Formula & Space group & Case & Method & Remark & Result \\
\hline
amorphous In-Zn oxide (In:Zn = 1:2) & - & O atom (bonded to 2 In and 2 Zn; 2.72 Å from the defect) at an O vacancy (charge 0; the missing O was bonded to 2 In and 2 Zn; nearest metals In at 1.5 Å, Zn at 1.9 Å, In at 2.6 Å, Zn at 3.0 Å and Zn at 3.0 Å) & r²SCAN & such values missed their lab check; a learned potential made the glass & NQCC C_Q for ¹⁷O 2.12 MHz; asymmetry parameter η of the electric field gradient tensor 0.85 \\
4H-SiC & - & P_C-H_i pair, 4H polytype, charge +1, spin 1/2, on the hexagonal site of C, about Cs symmetry, nucleus: H with 1 P at 1.72 Å and 1 Si at 1.95 Å, part of the defect and with the most spin & PBEsol on HSE06 geometries & this charge is never the stable one & isotropic hyperfine constant a of the ¹H nucleus 650 MHz; ¹H anisotropic hyperfine constant b (A∥ = a + 2b) 2.13 MHz; atomic spin population (Voronoi partitioning) 0.321 electrons \\
amorphous SiO2 with 4.1 OH per 100 Å² of surface & - & reaction O-H* + HfCp(NMe2)3 → O-Hf(C5H5)(NMe2)2* + HNMe2 (HfCp(NMe2)3 = (cyclopentadienyl)tris(dimethylamido)hafnium) at a full inhibitor layer of 1,2,4-triazole (bound by triazole + OH* → C2H2N3* + H2O; 3.4 per nm²), 1.45 nm² cell, gas at 10 Pa & transition-state theory on r²SCAN+rVV10 & not checked against measurements; a spectator ligand has slipped on or left its metal; from a constrained structure, not a true saddle; one patch of a glass that a learned potential made; the slab has a lower form; with estimated vibrations & log10 of net reaction events per site per second at 150 °C, disregarding competing reactions -16.7; log10 of net reaction events per site per second at 250 °C, disregarding competing reactions -14.5; log10 of net reaction events per site per second at 350 °C, disregarding competing reactions -13.0 \\
anatase TiO2 & - & Re_Ti & r²SCAN with HSE06 band edges & - & zero-phonon energy for hole capture at a centre of charge +2 2.28 eV; lattice reorganization energy λ (h⁺ capture, initial q = +2) 0.86 eV; avg. phonon energy (h⁺ capture at q = +2) 79 meV; lower limit on the Huang–Rhys factor for hole capture by a center of charge +2 10.8; classical hole capture barrier (q = +2) 0.59 eV; free-to-bound emission linewidth at 300 K (hole capture in charge state +2) 0.64 eV \\
RuCp2 adsorbed on Si0.5Ge0.5(100)-(2×1), with one H on each dimer atom & - & coverage 0.82 per nm², intact & ωB97M-V//r²SCAN+rVV10 & not checked against measurements; one random arrangement of the alloy & energy of adsorption, negative when adsorption is favorable -0.66 eV \\
cubic diamond (C) & - & Cd_C, charge -2, no free-carrier scattering, 1e20 defects/cm³ & HSE06 (partly with r²SCAN force constants) + T-matrix and Boltzmann transport & the same calculation in r2SCAN missed its lab check on dopants that give free carriers; from a small supercell, whose images affect the defect strongly & κ_L (300 K, boundary MFP 20 nm) 62.8 W/(m·K); κ_L (300 K, boundary MFP 100 nm) 167 W/(m·K); κ_L (300 K, boundary MFP 1000 nm) 307 W/(m·K) \\
amorphous InGa3Zn2O8 with an amorphous Al2O3 overlayer & - & added Hf atom (bonded to 6 O at 1.97 to 2.82 Å; 1.7 Å into the amorphous InGa3Zn2O8 from the interface) at Hf on Ga's site with added H (charge +2; 2.5 Å into the amorphous InGa3Zn2O8 from the interface) in a stack & PBEsol ΔSCF on HSE06 geometries & atoms' shifts narrowly missed their lab check; one small model of the interface; includes a wider rearrangement of the stack & Hf 4f binding energy measured from the amorphous InGa3Zn2O8 valence-band maximum minus that of gaseous HfF4 measured from the vacuum level -9.82 eV \\
clean NiSi(010) slab (Miller indices referred to the Pnma cell with b shortest) & - & C atom (in C5H5Mg; bonded to H, 2 C and Mg; one of 5 alike) of reacted MgCp2 (split into C5H5Mg (on Ni) and C5H5 (on Ni and Si)), coverage 0.89 per nm² & r²SCAN+rVV10 & the thin slab distorts; the surface is metastable, as it has a lower form; other products may be lower & C–H bond length 1.08 Å; C–C bond length 1.42 Å; C–Mg bond length 2.33 Å; height relative to the topmost heavy atom of the surface before adsorption 4.1 Å \\
gas-phase dissociation MeCH=NH → CH3CHN + H & - & parent molecule: ethanimine & r²SCAN-D4//ωB97X-D3(BJ) & not checked against measurements & BDE(0 K) 3.60 eV \\
reaction Mo(PhEt)2* → Mo(cyclo[C(CHCH3)CHCHCHCHCH])(PhEt)* + H* on Mo(110) precovered with 4.6 CN per nm² & - & 1.75 nm² cell, PhEt: ethylbenzene & RPBE//rev-vdW-DF2 & it binds differently on the clean surface; the clean surface's cell may differ in width & ΔE_a,app (covered − clean), with gas-phase reference states 1.12 eV \\
HN(CH3)2(a) → CH3NHCH2(a) + H(a) on the Si-terminated (111) face of CoSi2 & - & - & harmonic transition-state theory on RPBE//rev-vdW-DF2 & - & base-10 logarithm of the forward reaction rate constant in s⁻¹ at 200 °C -1.4; base-10 logarithm of the forward reaction rate constant in s⁻¹ at 300 °C 1.0; base-10 logarithm of the forward reaction rate constant in s⁻¹ at 400 °C 2.7; log10(k_rev/s⁻¹) at 300 °C, per site at unit coverages 5.1; log10 of the reaction probability per incident gas molecule at 300 °C -12.7 \\
Si(100)-(2×1) with two H per dimer, one on each dimer atom & - & SiH3(NSi2H6) adsorbed, 1.18 nm² cell & HSE06-D3(BJ)//r²SCAN+rVV10 & not checked against measurements & E_ads of the molecule (negative = bound) -0.64 eV \\
gaseous tetrakis(tert-butoxo)hafnium (Hf(OtBu)4) & - & O atom (bonded to C and Hf; one of 4 alike), isolated molecule & HSE06 ΔSCF on r²SCAN+rVV10 geometries & its lab check passed, but lacked some of these elements & O 1s core ionization energy (vacuum-level reference, calibrated using one measured peak) 536.20 eV; O 1s binding energy shift relative to O bonded to 2 H in gas-phase H2O -3.70 eV \\
HfSiO4 & I41/amd, No. 141 & F_i & r²SCAN & a lower state may be missing & number of unpaired electrons (q = +1) 0.0; number of unpaired electrons (q = 0) 1; number of unpaired electrons (q = -1) 0.0 \\
amorphous InGaZnO4 & - & O atom (bonded to 1 Ga and 3 Zn; 2.98 Å from the defect) at an O vacancy (charge +2; the missing O was bonded to 1 In, 1 Ga and 2 Zn; nearest metals Zn at 1.9 Å, Ga at 2.1 Å, Zn at 2.5 Å, In at 3.0 Å and Ga at 3.1 Å) & r²SCAN & not checked against measurements; a learned potential made the glass; without the cell's charged background, about 0.2 eV higher per unit of positive charge; with the core hole its sign may differ & initial-state chemical shift of the O 1s binding energy from its mean in the defect-free film 1.43 eV; O 1s binding energy shift without final-state effects, relative to the same atom in the absence of the defect 0.65 eV \\
free pair of neutral aluminum and rhodium atoms & - & lowest electronic state found, spin-unrestricted & scalar-relativistic CCSD(T) & unlike r2SCAN's & N↑ − N↓ at 0.4 Å separation 0.00; N↑ − N↓ at 0.45 Å separation 0.00; N↑ − N↓ at 0.5 Å separation 0.00; N↑ − N↓ at 1 Å separation 0.00 \\